Computed values

1. wurtzite AlN, Si_Al defect, most stable configuration of each charge state: HSE06 (remark: not checked against measurements) defect level E(+1/-1) − Ev, hydrostatic strain with ΔV/V₀ = -1.5% 5.595 eV, defect level E(+1/-1) − Ev, hydrostatic strain with ΔV/V₀ = +1.5% 5.466 eV, defect level E(+1/-1) − Ev, (001) biaxial strain of -2% 5.742 eV, (+1/-1) charge transition level above the VBM at -1% strain under uniaxial stress along [100], most favorable defect orientation 5.570 eV, (+1/-1) charge transition level above the VBM at +1% strain under uniaxial stress along [100], most favorable defect orientation 5.474 eV
2. low quartz (SiO2), (B_Si + B_Si) complex, most stable configuration of each charge state: HSE06 (remark: the pair may not be bound; the supercell may bias an open shell's anisotropy; not checked against measurements) defect level E(-1/-2) − Ev, hydrostatic strain with ΔV/V₀ = -1.5% 3.923 eV, defect level E(-1/-2) − Ev, hydrostatic strain with ΔV/V₀ = +1.5% 3.931 eV, defect level E(-1/-2) − Ev, (001) biaxial strain of -2% 3.920 eV, defect level E(-1/-2) − Ev, (001) biaxial strain of +2% 3.918 eV, (-1/-2) charge transition level above the VBM at -1% strain under uniaxial stress along [100], most favorable defect orientation 3.919 eV, (-1/-2) charge transition level above the VBM at +1% strain under uniaxial stress along [100], most favorable defect orientation 3.920 eV